First-principles data

We ran r2SCAN+rVV10 on CaPbCu2SnTe4 in P1 and found that its magnetization M is 0.00 μB/atom. When AgInGeSe4 in I-4 is calculated with r2SCAN+rVV10, the volume per atom is 25.9 Å³ per atom. When Gd2Ge2O7 in P1 is calculated with HSE06, on the structure from r2SCAN, the ion-clamped dielectric constant from the HSE06 hybrid functional is 3.53. We ran Boltzmann equation in r2SCAN+U on delafossite CuFeO2 in R-3m (temperature: 300) and found that its average frequency-normalised phonon broadening at room temperature from r2SCAN+U Boltzmann transport calculations is 2.03 % and its coherence fraction κC/κL at room temperature (r2SCAN+U, BTE) is 0.68 %. When ScCr(BO3)2 in R-3 (temperature: 300) is calculated with r2SCAN+U (remark: without scattering by spins), the largest principal value of the r2SCAN+U BTE lattice thermal conductivity tensor at room temperature is 26.54 W/(m·K), the average κL at room temperature without isotope scattering (r2SCAN+U, phonon BTE) is 24.98 W/(m·K), the lattice thermal conductivity along the a axis at room temperature from the Boltzmann transport equation with r2SCAN+U is 26.54 W/(m·K), the lattice thermal conductivity along the b axis at room temperature (BTE, r2SCAN+U) is 26.54 W/(m·K) and the c-axis lattice thermal conductivity at room temperature from the Boltzmann transport equation with r2SCAN+U is 21.05 W/(m·K). We ran DFT-r2SCAN on the potassium selenide K2Se3 in Aea2 and found that its r2SCAN high-frequency relative permittivity is 5.34. We ran Boltzmann equation in r2SCAN on CuGa3P2Se2 in P-4m2 and found that its fraction of the phonon thermal conductivity carried by interband tunneling at room temperature (r2SCAN BTE) is 0.91 %, its max-to-min anisotropy ratio of the phonon thermal conductivity at room temperature from r²SCAN BTE calculations is 1.85, its 300 K lattice thermal conductivity (LTC) in the lowest-κ direction from r2SCAN Boltzmann transport calculations is 6.71 W/(m·K), its r2SCAN BTE mode-averaged phonon linewidth normalized by frequency at room temperature is 1.36 % and its directionally averaged lattice thermal conductivity κL at room temperature from the r2SCAN phonon BTE is 10.50 W/(m·K). When the strontium iridium oxide Sr3Ir2O8 in P-6 (temperature: 300) is calculated with DFT-HSE06, the 4-phonon scattering normalised by total scattering for heat-transporting modes at room temperature (phonon Boltzmann equation, HSE06 hybrid DFT) is 3.8 % and the phonon MFP at 50% of cumulative κL at room temperature from the HSE06 Boltzmann transport equation is 42.9 nm.